Simulation summary

According to LDA, P42/nmc tetragonal HfO2, Ba on 3.12% of cation sites, compensating O vacancies on 1.56% of O sites (clamped to the polar phase's (001) plane at -2% biaxial strain, in its own lowest orientation, one quasi-random Hf31BaO63 cell) (remark: not checked against measurements; the tetragonal cell is distorted, and is tetragonal only on average) has a minimum pseudocubic lattice parameter of 4.879 Å, an intermediate pseudocubic lattice parameter of 5.098 Å and a longest cell edge in the pseudocubic setting of 5.118 Å.